Calculated properties

## amorphous InGaZnO4 cooled from the melt at 3 K/ps, O atom (of a hydroxyl; neighbours Ga at 1.94 Å (which has 4 O), Zn at 2.08 Å (4 O), In at 2.46 Å (5 O); H at 0.979 Å; 0.98 Å from the defect) at interstitial H (charge -1; as a hydroxyl; nearest metals Ga at 2.4 Å, In at 2.4 Å, Zn at 2.4 Å, In at 2.7 Å and Ga at 3.4 Å)
r²SCAN results
remark: such values missed their lab check; a learned potential made the glass; metals trap two of the electrons, and in HSE06 such forms are almost never as stable as charge +1; includes a lasting rearrangement of the glass
quadrupole coupling C_Q of ¹⁷O: -5.22 MHz
field-gradient asymmetry η: 0.20